| compound | space group | system | functional | result |
|---|---|---|---|---|
| Ga2Ti5N3 | R-3m | interstitial F (F_i) | DFT-r2SCAN | interstitial fluorine binding energy 2.07 eV; change in cell volume induced by one extra fluorine atom 7.2 Å³; Δμ_tot of the cell upon incorporation of a single F atom 0.00 Bohr magnetons |
| Ag2CuPSe4 | I-42m | - | r2SCAN+rVV10 | calculated density 5.65 g/cc; ΔE vs. competing phases 64 meV/atom; crystal binding energy relative to isolated atoms 3.21 eV/atom |